a collision-limit estimate on ωB97M-V//PBE0-D3(BJ) gives the gas-phase reaction AuMe3(PF3) → AuMe3 + PF3 (remark: not checked against measurements) a log₁₀ of the upper-bound high-pressure-limit rate coefficient in s⁻¹ at 200 °C of 6.4, a log₁₀ of the upper-bound high-pressure-limit rate coefficient in s⁻¹ at 300 °C of 8.5 and a log₁₀ of the upper-bound high-pressure-limit rate coefficient in s⁻¹ at 400 °C of 9.9.

r²SCAN predicts that substitutional N next to substitutional O in cubic diamond (carbon) (in its lowest form at each charge) has a minimum principal component of the elastic dipole tensor, charge state +1, Fermi level at the valence band maximum (positive for expansion) of -5.0 eV, an intermediate principal component of the defect elastic dipole in charge state +1, Fermi energy at the valence-band maximum, positive for a defect that expands the host of -5.0 eV and an elastic dipole tensor, max. principal value (q = +1, E$_F$ at VBM, > 0 for expansion) of 27.4 eV.

r2SCAN+rVV10 predicts that t-phase HfO$_2$ (space group P42/nmc) with 6.25 cation% Ce (stress-free, one quasi-random Hf30Ce2O64 cell) has a mean BEC of Ce of 5.34 e, a mean BEC of Hf of 5.31 e and a mean BEC of O of -2.66 e.

DD-RSH-CAM gives Na at an interstitial site in zinc-blende ZnTe a d$_{min}$(Na–Zn), q = +1 of 2.81 Å.